Calculated properties

Q: What does DFT-PBEsol give for wurtzite MgO with 2 Be for Mg in 16 formula units (single SQS, relaxed to zero stress) (remark: not checked against measurements; the wurtzite cell's phonons weren't tested)?
A: The energy relative to the rock-salt phase is 67.6 meV per formula unit.

Task: estimate the DFT (LDA) result for wurtzite MgO with 3 Be for Mg in 16 formula units (most stable configuration found, fully relaxed cell) (remark: not checked against measurements; the wurtzite cell's phonons weren't tested).
Answer: energy relative to the rock-salt phase 48.0 meV per formula unit

Q: What does r2SCAN+rVV10 give for wurtzite MgO with 6 Be for Mg in 16 formula units (single SQS, relaxed to zero stress) (remark: not checked against measurements; the rock-salt cell is probably only metastable; the rock-salt cell is far from its ideal form; the wurtzite cell's phonons weren't tested)?
A: The energy relative to the rock-salt phase is -70.5 meV per formula unit.

Q: What does DFT-PBEsol give for wurtzite MgO with 5 Be for Mg in 16 formula units (single SQS, relaxed to zero stress) (remark: not checked against measurements; the wurtzite cell's phonons weren't tested)?
A: The energy relative to the rock-salt phase is -0.7 meV per formula unit.

Q: What does r2SCAN+rVV10 give for wurtzite MgO with 8 Be for Mg in 16 formula units (single SQS, relaxed to zero stress) (remark: not checked against measurements; the rock-salt cell is probably only metastable; the wurtzite cell's phonons weren't tested)?
A: The energy relative to the rock-salt phase is -152.5 meV per formula unit.

Task: estimate the r2SCAN+rVV10 result for wurtzite MgO with 4 Be for Mg in 16 formula units (single SQS, relaxed to zero stress) (remark: not checked against measurements; the wurtzite cell's phonons weren't tested).
Answer: energy relative to the rock-salt phase 50.2 meV per formula unit